Simulation summary

When MgGa$_{2}$SnN$_{4}$ (Pmm2, orthorhombic) is calculated with DFT-PBEsol, the lowest zone-center optical phonon frequency (negative if imaginary) is 127.1 cm^-1.
When Sr$_{4}$RhAg$_{3}$ (R$\bar{3}$m, rhombohedral) is calculated with DFT-PBEsol, the lowest zone-center optical phonon frequency (negative if imaginary) is 45.96 cm^-1.
When Y$_{3}$BiO$_{7}$ (Cmcm, orthorhombic) is calculated with SevenNet-0 (machine-learned potential), the lowest zone-center optical phonon frequency (negative if imaginary) is 60.39 cm^-1.
When NaAlAsH (P6$_{3}$mc, hexagonal) is calculated with MACE-MPA-0 (machine-learned potential), the lowest zone-center optical phonon frequency (negative if imaginary) is 53.84 cm^-1.